Calculated properties

Compound	Space group	Theory	Elastic constant (C11) [GPa]	Elastic constant (C12) [GPa]	Elastic constant (C13) [GPa]	Elastic constant (C22) [GPa]	Elastic constant (C23) [GPa]	Elastic constant (C33) [GPa]
SrPO3F	P21/c, no. 14	r2SCAN	119	32.1	24.2	151	37.0	98.2